Simulation summary

Task: estimate the r2SCAN meta-GGA result for interstitial Rh in amorphous GeSe (q = +3, average of the lowest-energy sites of the cells) (remark: this method missed its lab check; a learned potential made the glass).
Answer: distance from Rh to its nearest neighbor 2.35 Å